{"compound": "LaCd5", "space_group": "P6/mmm", "method": "r²SCAN", "calculated energy gap [eV]": 0.00}
{"compound": "monoclinic ScIn2GaN4", "space_group": "C2/m", "system": "biaxially strained by -1.5% in the (010) plane", "method": "LDA", "calculated energy gap [eV]": 0.95}
{"compound": "tetragonal SrPdAuAg", "space_group": "I-4m2", "method": "PBEsol+SOC", "DOS within ~0.2 eV of EF [states/eV per atom]": 0.272, "mean carrier speed at the Fermi energy [10⁵ m/s]": 8.087}
{"compound": "tetragonal Cs2GeCl2I2", "space_group": "I4/mmm", "method": "TASK", "electron effective mass m* [m0]": 0.30}
{"compound": "rhombohedral YAlCO", "space_group": "R-3m", "method": "PBEsol", "elastic stiffness constant C13 [GPa]": 103.5, "elastic stiffness constant C33 [GPa]": 273.1, "elastic stiffness constant C44 [GPa]": 112.0, "Poisson's ratio (Hill)": 0.227, "polycrystalline longitudinal sound velocity [km s⁻¹]": 8.232, "isotropic aggregate VS [km s⁻¹]": 4.890}
{"compound": "ZnHfN2", "space_group": "P3m1", "system": "+1.5% uniaxial strain along [0001]", "method": "PET-MAD-S 1.6 (machine-learned potential)", "strain energy Es [meV atom⁻¹]": 2.880, "axial stress under uniaxial loading (tensile positive) [GPa]": 5.213}
{"compound": "PbZnSSe", "space_group": "P63mc", "system": "at 2 GPa", "method": "r2SCAN+rVV10", "V/N [Å³ per atom]": 24.2}
{"compound": "tetragonal Au2TiAl", "space_group": "P4/mmm", "method": "MS1", "remark": "doubtful", "mean carrier speed at the Fermi energy [10⁵ m/s]": 5.974}
{"compound": "IrCu2Al4", "space_group": "Cmmm", "method": "LDA", "DOS within ~0.2 eV of EF [states/eV per atom]": 0.234}
{"compound": "InAl3PSb3", "space_group": "R3m", "system": "-2% uniaxial strain along [11-20]", "method": "AM05", "V/N [Å³ per atom]": 28.1}
{"compound": "trigonal CdHg5Te6", "space_group": "P3m1", "method": "PBEsol", "softest optical mode frequency at q = 0 (negative if unstable) [cm^-1]": 14.89}
{"compound": "trigonal Cu3O", "space_group": "P-31m", "system": "P = 12 GPa", "method": "HSE06", "remark": "doubtful", "calculated energy gap [eV]": 0.27}
{"compound": "trigonal CsK2F3", "space_group": "P-3m1", "method": "r²SCAN", "V/N [Å³ per atom]": 21.4}
{"compound": "triclinic Ba2CuAgO8", "space_group": "P1", "method": "PBEsol", "remark": "doubtful: it relaxed to a cell whose proportions differ from the given one's by over 8%", "V/N [Å³ per atom]": 14.9}
{"compound": "tetragonal MgAuZn2", "space_group": "I4/mmm", "method": "PET-MAD-S 1.6 (machine-learned potential)", "bulk modulus [GPa]": 80}
{"compound": "K2NiF4-type calcium orthosilicate", "method": "PBEsol", "Voigt–Reuss–Hill shear modulus [GPa]": 107.4, "isotropic Young's modulus in the Voigt–Reuss–Hill (VRH) scheme [GPa]": 265.3, "elastic stiffness constant C11 [GPa]": 284.0, "elastic stiffness constant C12 [GPa]": 92.00, "elastic stiffness constant C13 [GPa]": 110.0, "lab value": "Ca2SiO4 (phase not stated): Young's modulus = 140 GPa"}